DFT results

| compound | symmetry | case | theory | density of states within about 0.4 eV of the Fermi energy [states/eV per atom] |
|---|---|---|---|---|
| PtSSe | P-3m1 | Bi substituting for Pt, 1 in 8 | DFT-LDA | 0.276 |